{"formula": "W₂Mo₂S₅Se₃", "case": "2D sheet, uniaxially strained in-plane by +1.2%, normal to a shortest lattice vector", "xc": "MS2", "m_e* [mₑ]": 0.39}
{"formula": "PdNiGe₂", "sg": "Pmn2₁", "case": "uniaxial strain ε = -2.4% along [010]", "xc": "DFT-PBE", "calculated E_gap [eV]": 0.00}
{"formula": "LiRuCd₂", "sg": "Fm3̄m", "xc": "PET-OMat-S (machine-learned potential)", "lowest zone-centre optic mode frequency (negative when imaginary) [1/cm]": 128.2}
{"formula": "PbCd4S4Se", "sg": "I-4m2", "case": "+1.5% biaxial strain in the (100) plane", "xc": "DFT (LDA)", "m_e* [mₑ]": 0.19}